First-principles data

| crystal | symmetry | system | method | remark | result |
|---|---|---|---|---|---|
| gaseous Si(O)H | - | name: hydridooxosilicon | CCSD(T)//ωB97X-D3(BJ) | not checked against measurements | vertical IP 9.60 eV; adiabatic IP (cation undergoes rearrangement) 6.27 eV; VEA 1.77 eV; EA_ad 2.02 eV; first VDE of the corresponding monoanion 2.14 eV |
| (10-14) facet of NiCl2 | - | reaction Ni(OiPr)* + Cl* → Ni vacancy + NiCl(OiPr)(g) at a top Ni atom (originally bonded to 5 Cl), periodic surface cell, 1.44 nm² in area | HSE06-D3(BJ)//r²SCAN+rVV10 | not checked against measurements | energy to desorb the etch product 3.32 eV |
| ReGe2 | C2/m | r2SCAN-relaxed structure, b < c < a | r²SCAN + spin-orbit coupling + Boltzmann transport with a constant mean free path | the same calculation in r2SCAN missed its lab check; a component's sign depends on the scattering that is assumed; so anisotropic that a polycrystal's value can lie far from the mean | direction-averaged ordinary low-field Hall coefficient RH at 295 K (negative for electrons) 1.12 ×10⁻¹⁰ m³/C |
| gas-phase dissociative attachment (e + AlH2(OSiH3) → SiH3O⁻ + AlH2) | - | - | B2GP-PLYP-D3(BJ)//ωB97X-D3(BJ) | not checked against measurements | reaction threshold energy from thermochemistry at 0 K 2.68 eV |
| gaseous GeMeF3 | - | name: trifluoro(methyl)germane | ωB97M-V//ωB97X-D3(BJ) | not checked against measurements | vertical IP 13.09 eV; adiabatic ionization energy (AIE) 11.94 eV; EA_ad 0.45 eV; first VDE of the corresponding monoanion 2.71 eV |
| SiO2/Si(001) stack | - | O atom (bonded to 3 Si at 1.76 to 1.85 Å; 1.8 Å from the defect's centre; 4.3 Å into the amorphous SiO2 from the interface) at a Si dangling bond (backed by three O) (charge +1; 3.4 Å into the amorphous SiO2 from the interface) in a stack | r²SCAN ΔSCF on HSE06 geometries | atoms' shifts narrowly missed their lab check; one small model of the interface | O 1s core-level shift with respect to the mean binding energy in the interior of a-SiO2 without the defect 2.68 eV |
| the gas-phase dissociative electron attachment e⁻ + TiFCl → TiF⁻ + Cl | - | - | CCSD(T)//ωB97X-D3(BJ) | not checked against measurements | reaction threshold energy from thermochemistry at 0 K 3.99 eV |
| cyclo[CH2CH2CH2CH2CH2CH]* → cyclo[CH2CH2CH2CH2CHCH]* + H* on Ru(10-11) | - | - | harmonic transition-state theory on optB88-vdW//rev-vdW-DF2 | the same calculation in rev-vdW-DF2 missed its lab check on barriers | decadic logarithm of the forward rate coefficient in s⁻¹ at 200 °C 10.6; decadic logarithm of the forward rate coefficient in s⁻¹ at 300 °C 11.2; decadic logarithm of the forward rate coefficient in s⁻¹ at 400 °C 11.5; log10 of the site-normalized backward rate constant in s⁻¹ at unit coverages, 300 °C 5.7 |
| InGaZnO4 (amorphous, low density, 5.24 g/cm³) | - | In atom (bonded to 4 O; to 5 O without the defect; 2.46 Å from the defect) at an O vacancy (charge 0; the missing O was bonded to 1 In, 2 Ga and 1 Zn; nearest metals Zn at 1.7 Å, Ga at 1.8 Å, Ga at 1.9 Å, In at 2.5 Å and Zn at 3.7 Å) | r2SCAN meta-GGA | not checked against measurements; a learned potential made the glass; with the core hole its sign may differ | initial-state ΔBE(In 1s) vs. the In mean in the defect-free film 0.17 eV; initial-state contribution to the In 1s binding energy shift, referenced to the same atom with no defect present 0.20 eV |
| gas-phase reaction CH3C(CH3)C(CH3)CH3 → CH3C(CH2)C(CH3)CH3 + H | - | - | PBE0-D3(BJ) | not checked against measurements | ΔH_298K of reaction 340.9 kJ/mol; reaction entropy ΔS at T = 298 K and p = 1 bar 122 J/(mol K) |
| surface decomposition of SiICH3* to SiCH3* + I* on the Si termination of tetragonal-phase MoSi2(112) | - | - | RPBE//rev-vdW-DF2 | the saddle is mainly another motion than the bond's breaking | transition-state energy relative to the adsorbed reactant 0.13 eV |
| gas-phase ion-pair formation e⁻ + InMe2(OPh) → InMe(OPh)⁺ + CH3⁻ + e⁻ | - | - | PBE0-D3(BJ)//ωB97X-D3(BJ) | not checked against measurements | reaction threshold energy from thermochemistry at 0 K 9.31 eV |